Q: What does r2SCAN meta-GGA give for beryllium at the coincidence-lattice interface of copper (111) with the (0001) face of β-phase Si3N4 (most stable site, one solute atom per 0.50 nm², matched at 9:1 surface cells, rotated by 0°, Si3N4 strained by -0.3% and -0.3%) (remark: an idealized interface, with no sites tried inside the Si3N4)?
A: The distance from the Be solute to the nearest N atom is 1.67 Å, the Be solute charge from Bader analysis is 1.44 e and the Voronoi atomic volume of segregated Be is 11.2 Å3.